First-principles data

We ran harmonic transition-state theory on optB88-vdW//rev-vdW-DF2 on the decomposition of surface-bound CH3CH2OH to surface-bound CH2CH2OH and H on Ir(111) with 2.9 coadsorbed PF3 per nm² (slab cell with a surface area of 1.03 nm²) (remark: the same calculation in rev-vdW-DF2 missed its lab check on clean surfaces' barriers; any barrier to entering the layer is left out) and found that its log10(reaction probability per collision from the gas) at 300 °C, site blocking by the layer ignored is -2.7. When the reaction Ru(Me-amd)2(CO)2* → Ru(CH3NC(CH3)NCH2)(Me-amd)(CO)2* + H* on Al-terminated RuAl(100) precovered with 2.5 CH3 per nm² (1.61 nm² cell, Me-amd: N,N'-dimethylacetamidinate) is calculated with harmonic transition-state theory on RPBE//rev-vdW-DF2 (remark: the barrier may be far too high, as the path may not begin at the reactant's lowest pose; any barrier to entering the layer is left out; may be too fast, as any rise to the separated fragments isn't counted), the log10(reaction probability per collision from the gas) at 300 °C, site blocking by the layer ignored is -22.1. When the decomposition of surface-bound CH3CH2I to surface-bound CH3CHI and H on Mo(110) with 4.5 coadsorbed N(CH3)2 per nm² (slab cell with a surface area of 1.12 nm²) is calculated with harmonic transition-state theory on RPBE//rev-vdW-DF2 (remark: the layer rearranges into a higher form than its reference, and a lower one may exist; may be too fast, as any rise to the separated fragments isn't counted; a reactant or product has no intact minimum; further bonds break past the saddle), the log10(reaction probability per collision from the gas) at 300 °C, site blocking by the layer ignored is -32.1. We ran harmonic transition-state theory on RPBE//rev-vdW-DF2 on the reaction HCOOH* → HCO* + OH* on Ru(0001) precovered with 1.3 dmbd per nm² (1.59 nm² cell, dmbd: 2,3-dimethylbutadiene) (remark: any barrier to entering the layer is left out) and found that its log10(reaction probability per collision from the gas) at 300 °C, site blocking by the layer ignored is -8.1. When the reaction Si2Cl6* → 2 SiCl3* on Si-terminated IrSi(011) (axes b < a < c) precovered with 2.5 CH2CHCH2 per nm² (slab cell with a surface area of 1.57 nm²) is calculated with harmonic transition-state theory on RPBE//rev-vdW-DF2 (remark: the barrier may be too high, as the path starts above the reactants' lowest state; the barrier may be too low, as DFT didn't follow the whole path; may be too fast, as any rise to the separated fragments isn't counted), the log10(reaction probability per collision from the gas) at 300 °C, site blocking by the layer ignored is -34.6. We ran harmonic transition-state theory on RPBE//rev-vdW-DF2 on the reaction (CH3)2NNH2* → N(CH3)2* + NH2* on Rh(111) precovered with 9.9 CO per nm² (1.01 nm² cell) (remark: the surface itself rearranges; the layer rearranges into a higher form than its reference, and a lower one may exist; any barrier to entering the layer is left out; the saddle is mainly another motion than the bond's breaking; may be too fast, as any rise to the separated fragments isn't counted) and found that its log10(reaction probability per collision from the gas) at 300 °C, site blocking by the layer ignored is -24.6. We ran harmonic transition-state theory on rev-vdW-DF2 on the reaction AlH3(N(CH3)3)* → AlH3* + N(CH3)3* on Al-terminated θ-CuAl2(001) precovered with 6.2 I per nm² (slab cell with a surface area of 1.46 nm²) (remark: this method missed its lab check on clean surfaces' barriers; the surface itself rearranges; any barrier to entering the layer is left out; no saddle, and the path may rise further; may be too fast, as any rise to the separated fragments isn't counted) and found that its log10(reaction probability per collision from the gas) at 300 °C, site blocking by the layer ignored is -4.6. When the reaction Al(CH3)3* → Al(CH3)2* + CH3* on Al-terminated Al3Ta(110) precovered with 8.6 CH3O per nm² (1.4 nm² cell) is calculated with harmonic transition-state theory on RPBE//rev-vdW-DF2 (remark: the layer has a lower arrangement that the search missed; the saddle has no imaginary mode on a rigid slab; the surface itself rearranges; the layer rearranges into a higher form than its reference, and a lower one may exist; getting through the layer probably has a higher barrier), the log10(reaction probability per collision from the gas) at 300 °C, site blocking by the layer ignored is -44.0. When the reaction Sc(N(CH3)2)3* → Sc(N(CH3)2)2* + N(CH3)2* on Al/Sc-terminated Al3Sc(111) precovered with 3.4 CH3CH(CH2)CH3 per nm² (slab cell with a surface area of 2.03 nm²) is calculated with harmonic transition-state theory on RPBE//rev-vdW-DF2 (remark: the saddle has no imaginary mode on a rigid slab; may be too fast, as any rise to the separated fragments isn't counted), the log10(reaction probability per collision from the gas) at 300 °C, site blocking by the layer ignored is -48.3. We ran harmonic transition-state theory on optB88-vdW//rev-vdW-DF2 on F transfer to the surface (MoF6* → MoF5* + F*) on the Si-terminated Mo3Si(110) slab with a preadsorbed Cl layer of 7.4 atoms nm⁻² (slab cell with a surface area of 1.35 nm²) (remark: the same calculation in rev-vdW-DF2 missed its lab check on clean surfaces' barriers; the layer rearranges into a higher form than its reference, and a lower one may exist; any barrier to entering the layer is left out; may be too fast, as any rise to the separated fragments isn't counted) and found that its log10(reaction probability per collision from the gas) at 300 °C, site blocking by the layer ignored is 0.0. When *SiH3N(CH3)2 decomposition to *N(CH3)2 + *SiH3 over the Si-terminated (10-12) facet of TaSi2 already covered by 15.7 F adatoms per nm² (slab cell with a surface area of 1.53 nm²) is calculated with harmonic transition-state theory on RPBE//rev-vdW-DF2 (remark: the layer has a lower arrangement that the search missed; the barrier may be too high, as the path starts above the reactants' lowest state; the surface itself rearranges; counts from the reactant's rearranged layer; the top may be too high, as its layer is in a higher form than the reactant's; the search may have missed a lower arrangement of the layer; may include a further rebuilding of the surface; only an estimate, as no saddle converged; may be too fast, as any rise to the separated fragments isn't counted), the log10(reaction probability per collision from the gas) at 300 °C, site blocking by the layer ignored is -30.4. When the reaction Al(C2H5)3* → Al(C2H5)2* + C2H5* on Al/Co-terminated CoAl(110) precovered with 4.4 C2H5 per nm² (slab cell with a surface area of 0.91 nm²) is calculated with harmonic transition-state theory on RPBE//rev-vdW-DF2 (remark: the layer rearranges into a higher form than its reference, and a lower one may exist; getting through the layer probably has a higher barrier; may be too fast, as any rise to the separated fragments isn't counted), the log10(reaction probability per collision from the gas) at 300 °C, site blocking by the layer ignored is -29.0. When the reaction SiH3N(CH3)2* → N(CH3)2* + SiH3* on Ru/Si-terminated CsCl-type RuSi(110) precovered with 7.2 Cl per nm² (0.97 nm² cell) is calculated with harmonic transition-state theory on RPBE//rev-vdW-DF2 (remark: the barrier may be too high, as the path starts above the reactants' lowest state; the layer rearranges into a higher form than its reference, and a lower one may exist; only an estimate, as no saddle converged; may be too fast, as any rise to the separated fragments isn't counted), the log10(reaction probability per collision from the gas) at 300 °C, site blocking by the layer ignored is -41.4. We ran harmonic transition-state theory on rev-vdW-DF2 on the reaction TiI4* → TiI3* + I* on Al-terminated γ-TiAl(110) precovered with 3.7 CH3CH(CH2)CH3 per nm² (1.37 nm² cell) (remark: this method missed its lab check on clean surfaces' barriers; the surface itself rearranges; the layer rearranges into a higher form than its reference, and a lower one may exist; may include a further rebuilding of the surface; may be too fast, as any rise to the separated fragments isn't counted; DFT didn't follow the whole path) and found that its log10(reaction probability per collision from the gas) at 300 °C, site blocking by the layer ignored is -11.4. We ran harmonic transition-state theory on optB88-vdW//rev-vdW-DF2 on the elementary step Co(CO)4* → Co(CO)3* + CO* over the Co/Si termination of CoSi(100) after deposition of 20.5 Co atoms per nm² (slab cell with a surface area of 1.17 nm²) (remark: the same calculation in rev-vdW-DF2 missed its lab check on clean surfaces' barriers; may be too fast, as any rise to the separated fragments isn't counted) and found that its log10 of the reactive uptake coefficient per gas-surface collision at T = 300 °C is 0.0. When Si2H6 decomposition (Si2H6* → 2 SiH3*) on Ni/Si-terminated NiSi(111) predosed with 8.6 CO per nm² (slab cell with a surface area of 1.16 nm²) is calculated with harmonic transition-state theory on r2SCAN+rVV10//rev-vdW-DF2 (remark: the same calculation in rev-vdW-DF2 missed its lab check on clean surfaces' barriers; the saddle has no imaginary mode on a rigid slab; the surface itself rearranges; the layer rearranges into a higher form than its reference, and a lower one may exist; DFT didn't follow the whole path), the log10(reaction probability per collision from the gas) at 300 °C, site blocking by the layer ignored is -19.3. We ran harmonic transition-state theory on r2SCAN+rVV10//rev-vdW-DF2 on Cl transfer to the surface (AlCl3* → AlCl2* + Cl*) on the Al-terminated Al3Ti(110) slab with a preadsorbed Br layer of 8.6 atoms nm⁻² (slab cell with a surface area of 1.4 nm²) (remark: the same calculation in rev-vdW-DF2 missed its lab check on clean surfaces' barriers; the layer has a lower arrangement that the search missed; the surface itself rearranges; the layer rearranges into a higher form than its reference, and a lower one may exist; may include a further rebuilding of the surface; only an estimate, as no saddle converged; may be too fast, as any rise to the separated fragments isn't counted) and found that its log10(reaction probability per collision from the gas) at 300 °C, site blocking by the layer ignored is -9.2. When Cl transfer to the surface (WO2Cl2* → WO2Cl* + Cl*) on the Si-terminated (112) slab of tetragonal WSi2 with a preadsorbed O layer of 12.1 atoms nm⁻² (slab cell with a surface area of 1.24 nm²) is calculated with harmonic transition-state theory on rev-vdW-DF2 (remark: this method missed its lab check on clean surfaces' barriers; the saddle has no imaginary mode on a rigid slab; the surface itself rearranges; the layer rearranges into a higher form than its reference, and a lower one may exist; may include a further rebuilding of the surface; may be too fast, as any rise to the separated fragments isn't counted), the log10(reaction probability per collision from the gas) at 300 °C, site blocking by the layer ignored is -8.1. When the reaction Ni(CH2CHCH2)(Cp)* → Ni(CH2CHCH2)* + (Cp)* on Ni-terminated δ-Ni2Si(100) (axes b < a < c) precovered with 22.9 Ni per nm² (slab cell with a surface area of 1.05 nm²) is calculated with harmonic transition-state theory on RPBE//rev-vdW-DF2 (remark: the program warned about an electronic state; may be too fast, as any rise to the separated fragments isn't counted), the log10 of the reactive uptake coefficient per gas-surface collision at T = 300 °C is 0.0. When the reaction Si3H8* → SiH3SiH2* + SiH3* on Si-terminated CoSi2(111) precovered with 3.4 acac per nm² (1.49 nm² cell, acac: acetylacetonate) is calculated with harmonic transition-state theory on RPBE//rev-vdW-DF2 (remark: the layer has a lower arrangement that the search missed; the barrier may be too low, as DFT didn't follow the whole path), the log10(reaction probability per collision from the gas) at 300 °C, site blocking by the layer ignored is -26.1. We ran harmonic transition-state theory on optB88-vdW//rev-vdW-DF2 on the reaction Ti(N(CH3)2)2Cl2* → Ti(N(CH3)2)2Cl* + Cl* on Si-terminated C54-TiSi2(111) precovered with 7.3 CH3 per nm² (slab cell with a surface area of 1.36 nm²) (remark: the same calculation in rev-vdW-DF2 missed its lab check on clean surfaces' barriers; the layer has a lower arrangement that the search missed; the surface itself rearranges; counts from the reactant's rearranged layer; the top may be too high, as its layer is in a higher form than the reactant's; may include a further rebuilding of the surface; may be too fast, as any rise to the separated fragments isn't counted) and found that its log10(reaction probability per collision from the gas) at 300 °C, site blocking by the layer ignored is -13.9.